HSE06 gives Nb on Hf's site next to Y on Hf's site in monoclinic HfO2 [P21/c] (charge +1, spin 1/2, about C1 symmetry, nucleus: Hf with 7 O at 2.06 to 2.18 Å, 2.16 Å from the atom with the most spin) (remark: the isotropic part lacks core polarization) a smallest-magnitude principal value of the ¹⁷⁷Hf hyperfine tensor of -16.0 MHz, a hafnium-177 hyperfine interaction tensor eigenvalue with the middle absolute value of -17.3 MHz and a hafnium-177 hyperfine interaction tensor eigenvalue farthest from zero of -18.7 MHz.